Simulation summary

Formula  System  Theory  Remark  Result
perovskite BaZrO3 with 1 La and 1 Na both substituting for Ba per 8 formula units  zero-stress geometry in P-4m2, lowest-energy atomic arrangement found, axes chosen so that apc ≤ bpc ≤ cpc  PBEsol on r2SCAN+rVV10 geometries  not checked against measurements  mean Born dynamical charge of lanthanum in the a direction 4.25 e; bb component of the Born effective charge tensor averaged over La sites 4.25 e; mean Z*cc(La) 4.00 e; mean Born dynamical charge of zirconium in the a direction 6.10 e; bb component of the Born effective charge tensor averaged over Zr sites 6.10 e; mean Z*cc(Zr) 5.87 e
BaZrO3 perovskite with 2 La on Ba sites and 1 barium vacancy per 8 f.u.  lowest-energy configuration found, zero stress, space group Pm, pseudocubic axes with a ≤ b ≤ c  PBEsol on r2SCAN+rVV10 geometries  not checked against measurements  mean Born dynamical charge of lanthanum in the a direction 3.95 e; bb component of the Born effective charge tensor averaged over La sites 4.35 e; mean Z*cc(La) 4.03 e; mean Born dynamical charge of barium in the a direction 2.68 e; bb component of the Born effective charge tensor averaged over Ba sites 2.71 e; mean Z*cc(Ba) 2.74 e